Q: What does r2SCAN give for the (12-32) surface of trigonal Nb19Ge5 (space group P-3, No. 147)?
A: The WF is 3.83 eV.

Task: estimate the r2SCAN result for the (213) surface of tetragonal Pt2AgCd (space group I4/mmm, No. 139).
Answer: WF 4.70 eV

Q: What does r2SCAN give for orthorhombic Ag2PdPtS4 (space group Cmmm, No. 65)?
A: The computed VBM–CBM gap is 0.14 eV.

Q: What does r²SCANh give for triclinic Y7Ta3O18 (space group P-1, No. 2)?
A: The average volume per atom is 12.7 Å^3/atom.

Task: estimate the DD-r²SCANH result for norbergite-type Al3BO6.
Answer: DD-r2SCANH minimum direct gap minus fundamental gap 0.15 eV

Task: estimate the r²SCAN+U result for tetragonal Cu4Ge9O20 (space group I41/a, No. 88).
Answer: D_calc 5.25 g/cm³ and ΔE vs. competing phases 107 meV/atom

Task: estimate the r²SCAN+rVV10 result for monoclinic Cu2HgSnTe2Se2 (space group C2, No. 5).
Answer: D_calc 6.63 g/cm³, ΔE vs. competing phases 23 meV/atom, atomization energy per atom 3.09 eV per atom and Fermi-level density of states 0.011 per eV per atom

Task: estimate the r²SCAN+rVV10 result for Li2Cd3Te4 (space group P-43m).
Answer: average volume per atom 30.7 Å^3/atom